CsPaF6 (Cmme)
functional: r²SCAN+rVV10
formation energy: -3.9 eV per atom

P$_2$S$_8$ (C2/c)
functional: r²SCAN+D4
cell volume per atom: 26 A^3/atom

CuI$_2$Na (I$\bar{4}$2d)
functional: HSE06
theoretical direct band gap: 3.20 eV

Mg$_6$O$_6$S (P2)
functional: r²SCAN+rVV10
theoretical bandgap: 2.3 eV

NiP$_2$PtSc$_2$ (Pmc2$_1$)
functional: r2SCAN
theoretical bandgap: 0.0 eV

rhombohedral FNdO
functional: PBE
remark: 4f moments left out
magnetization M: 0.0 μB/atom

Ni$_2$O$_6$PbTe (Cmcm)
functional: HSE06
theoretical bandgap: 3.9 eV

LiO$_4$RhSi (Imma)
functional: r2SCAN
theoretical bandgap: 2.1 eV